DFT results

iron monosulfide (FeS), nanosheet
functional: GGA-PBE
density of states within about 0.4 eV of the Fermi level: 0.579 states/eV per atom

monoclinic WTi2HfSi8 [Pm], neutral titanium vacancy defect (site 1 of 2), 24-atom cell
functional: GGA-PBEsol
density of states within about 0.4 eV of the Fermi level: 0.304 states/eV per atom

monoclinic W2Ta2S5Se3 [Cm]
functional: LAK
remark: doubtful
density of states within about 0.4 eV of the Fermi level: 0.407 states/eV per atom

Hf2ZrSe3Te3 [P3m1], Cl substituting for Te (site 1 of 3), 8.33% Cl
functional: DFT-LDA
remark: doubtful
density of states within about 0.4 eV of the Fermi level: 0.237 states/eV per atom

trigonal Al3Ga3Pt3PdLa2 [P3m1]
functional: GGA-PBE
density of states within about 0.4 eV of the Fermi level: 0.405 states/eV per atom

trigonal Al3CuPt [P3m1]
functional: DFT-LDA
density of states within about 0.4 eV of the Fermi level: 0.212 states/eV per atom

cubic columbium carbide, silicon at the carbon position, 12.5% Si
functional: WC
density of states within about 0.4 eV of the Fermi level: 0.332 states/eV per atom

tetragonal Pb2HfBa3O9 [P4/mmm], neutral oxygen vacancy defect (site 4 of 4), 30-atom cell
functional: r2SCAN meta-GGA
remark: doubtful: the average over energy may be far from the value at the Fermi level itself, and can even change the other way
density of states within about 0.4 eV of the Fermi level: 0.054 states/eV per atom

Ga13Ge2 [R-3m], N substituting for Ga (next to 2 Ge), 1 in 26
functional: GGA-PBE
density of states within about 0.4 eV of the Fermi level: 0.361 states/eV per atom

Fe2GeO4 [Fd-3m]
functional: GGA-PBEsol
remark: doubtful
density of states within about 0.4 eV of the Fermi level: 0.459 states/eV per atom
spin polarisation near the Fermi level: -98.91 %

cubic Sn3SiGe4 [P-43m], antimony at the tin position, 1 in 12
functional: DFT-LDA
remark: doubtful
density of states within about 0.4 eV of the Fermi level: 0.147 states/eV per atom

monoclinic LaAu3SiAl [P2/m]
functional: DFT-LDA
density of states within about 0.4 eV of the Fermi level: 0.385 states/eV per atom

tetragonal Au4Ti [I4/m], vanadium at the titanium position, 25% V
functional: WC
density of states within about 0.4 eV of the Fermi level: 0.559 states/eV per atom
spin polarisation near the Fermi level: 28.11 %
net spin moment of the cell: 2.045 μB
largest spin moment on one atom: 2.199 μB

orthorhombic AlGaPN [Pmm2], neutral gallium-on-phosphorus antisite, 32-atom cell
functional: GGA-PBEsol
density of states within about 0.4 eV of the Fermi level: 0.154 states/eV per atom

monoclinic TiTa2C3 [C2/m]
functional: optB88-vdW
density of states within about 0.4 eV of the Fermi level: 0.302 states/eV per atom

Nb4TeS3Se4, sheet
functional: DFT-LDA
density of states within about 0.4 eV of the Fermi level: 0.515 states/eV per atom

rhombohedral Zr5C2N3 [R-3m], phosphorus at the carbon position, 16.7% P
functional: GGA-PBE
remark: doubtful: differences from other cells or methods may come from unequal k-meshes, smearings or other settings
density of states within about 0.4 eV of the Fermi level: 0.284 states/eV per atom

monoclinic Ge3Si2C [Cm]
functional: GFN1-xTB (tight binding)
density of states within about 0.4 eV of the Fermi level: 0.086 states/eV per atom

trigonal Hf2SSe2Te [P3m1], phosphorus at the tellurium position, 1 in 4
functional: PBE+D3(BJ)
remark: doubtful
density of states within about 0.4 eV of the Fermi level: 0.194 states/eV per atom

orthorhombic Ta3HfSe5O3 [Pmm2]
functional: GGA-PBE
density of states within about 0.4 eV of the Fermi level: 0.287 states/eV per atom

orthorhombic FeMg3B8 [Cmmm], manganese at the magnesium position (site 2 of 2), 1 in 6
functional: GGA-PBE
density of states within about 0.4 eV of the Fermi level: 0.319 states/eV per atom
spin polarisation near the Fermi level: -2.11 %
net spin moment of the cell: 6.008 μB
largest spin moment on one atom: 2.412 μB

trigonal MoTiN [P3m1]
functional: GGA-PBE
density of states within about 0.4 eV of the Fermi level: 0.459 states/eV per atom

NaPd3O4 [Pm-3n], Pb substituting for Na, 1 in 4
functional: GGA-PBE
density of states within about 0.4 eV of the Fermi level: 0.372 states/eV per atom

hexagonal TaSiC2 [P63mc]
functional: GGA-PBE
density of states within about 0.4 eV of the Fermi level: 0.345 states/eV per atom

hexagonal Ti3Se4 [P63/m], neutral selenium vacancy defect (6-fold site), 28-atom cell
functional: WC
density of states within about 0.4 eV of the Fermi level: 0.739 states/eV per atom

Fe2GeSi [P-6m2], Sn substituting for Si (site 1 of 3), 1 in 9
functional: GGA-PBEsol
density of states within about 0.4 eV of the Fermi level: 0.784 states/eV per atom
spin polarisation near the Fermi level: -56.92 %
net spin moment of the cell: 21.68 μB
largest spin moment on one atom: 1.316 μB

orthorhombic PbSn2In3Na2 [Pmmm]
functional: PBE+D3(BJ)
density of states within about 0.4 eV of the Fermi level: 0.481 states/eV per atom

Ta2NbSi6 [C222], neutral Si-on-Ta antisite, 36-atom cell
functional: GGA-PBE
density of states within about 0.4 eV of the Fermi level: 0.327 states/eV per atom

TaHfSe4, chlorine at the selenium position (next to 1 Hf and 2 Ta) in a sheet, under -3% of biaxial strain in its plane, 12.5% Cl
functional: GGA-PBEsol
density of states within about 0.4 eV of the Fermi level: 0.395 states/eV per atom

orthorhombic Ti7HfN4 [Amm2], neutral nitrogen vacancy defect (site 1 of 3), 24-atom cell
functional: r2SCAN meta-GGA
density of states within about 0.4 eV of the Fermi level: 0.564 states/eV per atom

trigonal Mo2W2TaC5 [P3m1], neutral interstitial hydrogen, 40-atom cell
functional: r2SCAN meta-GGA
density of states within about 0.4 eV of the Fermi level: 0.254 states/eV per atom

tetragonal Ta2Si3C5 [I-4m2]
functional: DFT-LDA
density of states within about 0.4 eV of the Fermi level: 0.405 states/eV per atom